{"formula": "Lu₃O₄Br", "sg": "P4/mmm", "xc": "DD-r2SCANH", "calculated minimum direct energy gap [eV]": 3.886}